Computed values

LDA gives a thin film exposing the (110) face of RuB2 (about 7 Å thick) a work function of 5.61 eV. HSE12s predicts that the KHfO3(001) surface [C2/c] (8.3 Å film) has an electron affinity of 1.92 eV. PBEsol+DMFT predicts that tetragonal MnN has a largest lasting moment of a d shell in the paramagnet of 3.715 μB and a largest instantaneous moment of a d shell of 3.891 μB. PET-MAD-S 1.6 (machine-learned potential) gives BaMgAuAg [R3m] a formation energy of -0.48 eV/atom. HSE06 gives Mg_Sc (14-fold site) in Sc3VRu4 [P4/mmm] (1 in 12) a density of states within about 0.4 eV of the Fermi level of 0.373 states/eV per atom. r2SCAN predicts that the SrZrPd2(110) surface [P4/mmm] (7.2 Å film) has a surface energy of 0.90 J/m2. optB88-vdW predicts that Ca4La3YIr4Zn4 [C2] has a density of states within about 0.4 eV of the Fermi level of 0.651 states/eV per atom. v2-sregTM gives VIr2 [I41/amd] a magnetic moment of 0.11 μB/atom. r2SCAN gives Sb_Ge in YMnGeO5 [P-1] (1 in 4) (remark: doubtful: two programs disagree under PBEsol) a substitution energy of 2.51 eV. HSE06 predicts that the (100) surface of BaCuAs [I41md] (4.4 Å film) has a calculated smallest direct gap of 0.545 eV. HISS gives the ScCoP(010) surface [Pnma] (3.7 Å film) (remark: doubtful: it includes the strain energy of another functional's geometry) a surface energy of 1.97 J/m2. BEEF-vdW gives P substituting for S (site 3 of 3) in TaW2S5Se [Cm] (20% P) a density of states within about 0.4 eV of the Fermi level of 0.565 states/eV per atom. r2SCAN gives the ordered MgS0.5Te0.5(11-20) surface [R3m] (8.5 Å film) an electron affinity of 2.95 eV. PBEsol gives HfCoPt2 [I4/mmm] a volume of 14.9 Å³/atom. vdW-DF gives the (11-20) surface of TiTaW [P3m1] (6.8 Å film) a density of states within about 0.2 eV of the Fermi level of 1.276 states/eV per atom. PBEsol predicts that the Ti2Te3(100) surface [C2/m] (6.0 Å film) has a work function of 4.46 eV.